| Compound | Space group | Theory | Electron eff. mass (ab plane) [m0] | me* along c [m0] |
|---|---|---|---|---|
| Cs3PbHg2Cl9 | P-3m1 | r2SCAN+rVV10 | 0.27 | 0.21 |